Computed values

crystal & space group & case & functional & phonon frequency at 50% of cumulative κ_lat (grain size 100 nm) [cm^-1] & phonon frequency at 90% of cumulative κ_lat (grain size 100 nm) [cm^-1] \\
\hline
Mg3FeSi2O8 & Pmc21 & temperature: 600 K & r²SCAN+U & 108 & 331 \\
PbGaO(BO3) & Pnma & temperature: 600 K & r2SCAN & 50 & 309 \\
Ca4AsPO & I4mm & at 300 K & r2SCAN & 73 & 343 \\
Sr2ZnN2 & I4/mmm & temperature: 300 K & r2SCAN & 92 & 188 \\
AgCoPdO4 & Imma & temperature: 600 K & r²SCAN+U & 167 & 339 \\
NaZnHP2O7 & P-1 & temperature: 300 K & r2SCAN & 62 & 274 \\
AuGaS2 & Cc & at 600 K & r2SCAN & 33 & 119 \\
scheelite-type DyVO4 & - & temperature: 600 K & r2SCAN & 80 & 341 \\
BaDy2S4 & Pnma & temperature: 300 K & r²SCAN+rVV10 & 58 & 112 \\
Sc2S3 & Pnma & temperature: 300 K & r2SCAN & 82 & 305 \\
AgAsSeO6 & P312 & temperature: 300 K & r2SCAN & 188 & 398 \\
CdZnO2 & P3m1 & temperature: 300 K & r2SCAN & 74 & 163 \\
CoVO3 & P-1 & temperature: 300 K & r²SCAN+U & 109 & 269 \\
InGaS3 & P61 & temperature: 300 K & r2SCAN & 35 & 82 \\
CuMg(SO4)2 & P21/c & temperature: 300 K & r2SCAN & 76 & 221 \\
Mg14NiMnO16 & Pmmm & at 300 K & r²SCAN+U & 166 & 381 \\
SnF4 & I4/mmm & temperature: 600 K & r²SCAN+rVV10 & 81 & 205 \\
monoclinic NdAl3(BO3)4 & C2/c & temperature: 300 K & r2SCAN & 134 & 328 \\
Ba2Si & Fm-3m & temperature: 300 K & r2SCAN & 50 & 74 \\
Na2ZnPt2O6 & C2/m & temperature: 600 K & r2SCAN & 81 & 191 \\
CaSbAsO6 & P-31c & temperature: 600 K & r2SCAN & 99 & 300 \\
BaCa2Sb2 & P-3m1 & at 300 K & r²SCAN+rVV10 & 52 & 81 \\
ZnSnSbP & Cc & at 600 K & r²SCAN+rVV10 & 50 & 110 \\
BaCu(SeO3)2 & C2/c & temperature: 300 K & r2SCAN & 54 & 254 \\